Simulation summary

According to harmonic transition-state theory on r²SCAN+rVV10//rev-vdW-DF2, MoO(OH)Cl₂* → MoO₂Cl₂* + H* on Mo(110) (remark: the same calculation in rev-vdW-DF2 missed its lab check on barriers) has a log10 of the forward rate constant in s⁻¹ (200 °C) of 8.9, a log10 of the forward rate constant in s⁻¹ (300 °C) of 9.6, a log10 of the forward rate constant in s⁻¹ (400 °C) of 10.2 and a log10 of the backward rate constant in s⁻¹ (300 °C, per site at unit coverages) of -0.6.
At the harmonic transition-state theory on optB88-vdW//rev-vdW-DF2 level, the reaction Ru(chd)(CO)2* → Ru(CO)2* + chd* on Ru(10-15) (chd: 1,3-cyclohexadiene) (remark: the same calculation in rev-vdW-DF2 missed its lab check on barriers; the barrier may be far too high, as the path may not begin at the reactant's lowest pose) shows a log10 of the forward rate constant in s⁻¹ (200 °C) of 4.6, a log10 of the forward rate constant in s⁻¹ (300 °C) of 6.2, a log10 of the forward rate constant in s⁻¹ (400 °C) of 7.4 and a log10 of the backward rate constant in s⁻¹ (300 °C, per site at unit coverages) of 3.2.